ordered Y₂Se₁.₅S₁.₅ in Pmc2₁, #26 by r²SCAN → mean atomic volume 23 Å^3/atom
PtCo₃Sc₂ in R-3m, #166 by GGA-PBEsol → polycrystalline shear wave velocity 2.823 km/s, elastic Debye temperature θD 389.6 K
Li₂NaPBr₆ in R-3, #148 by HSE → mean atomic volume 27 Å^3/atom
AlGa₂InSb₄ in I-42m, #121 by HSE (remark: without LO-TO splitting) → highest optical phonon frequency at Γ 324 cm-1